Calculated properties

H2 adsorbed on amorphous SiO2 with 4.1 OH per nm², carrying the product of O-H* + Mo(cht)(CO)3 → O-Mo(CO)3(cht·H)* (1.45 nm² cell) was studied in transition-state theory on ωB97M-V//r2SCAN+rVV10 (remark: not checked against measurements; one patch of a glass that a learned potential made; the slab has a lower form), where its Arrhenius activation energy of molecular desorption (250 °C) equals 0.09 eV, its log10 of the rate constant of molecular desorption in s⁻¹ (150 °C) equals 12.3, its log10 of the rate constant of molecular desorption in s⁻¹ (250 °C) equals 12.5, its log10 of the rate constant of molecular desorption in s⁻¹ (350 °C) equals 12.6 and its log10 of the rate constant of molecular desorption in s⁻¹ (450 °C) equals 12.7.
SiH4 adsorbed on amorphous Si3N4 with 4.3 NH2 and 4.3 NH per nm² (1.16 nm² cell) was studied in transition-state theory on HSE06-D3(BJ)//r2SCAN+rVV10 (remark: not checked against measurements; one patch of a glass that a learned potential made; the slab has a lower form), where its Arrhenius activation energy of molecular desorption (250 °C) equals 0.37 eV, its log10 of the rate constant of molecular desorption in s⁻¹ (150 °C) equals 10.3, its log10 of the rate constant of molecular desorption in s⁻¹ (250 °C) equals 11.1, its log10 of the rate constant of molecular desorption in s⁻¹ (350 °C) equals 11.7 and its log10 of the rate constant of molecular desorption in s⁻¹ (450 °C) equals 12.1.
Within transition-state theory on rev-vdW-DF2//r2SCAN+rVV10, bis(cyclopentadienyl)dimethylhafnium adsorbed on a full inhibitor layer of butanethiol (bound by BuSH → C4H9* + S* + ½ H2; 2.7 per nm²), less one molecule per cell, on clean tungsten (110) surface (cell footprint 1.48 nm²) (remark: not checked against measurements; with estimated vibrations) is found to have a Arrhenius activation energy of molecular desorption (250 °C) of 1.30 eV, a log10 of the rate constant of molecular desorption in s⁻¹ (150 °C) of 5.5, a log10 of the rate constant of molecular desorption in s⁻¹ (250 °C) of 8.4 and a log10 of the rate constant of molecular desorption in s⁻¹ (350 °C) of 10.4.